Computed values

With r²SCAN, we obtain for K2NiF4-type Ba2RuO4 in I4/mmm a mass density of 6.74 g/cm^3, an E_compound − E_competing phases of -8 meV atom⁻¹ and an electronic density of states at the Fermi level N(EF) of 0.30 per eV per atom.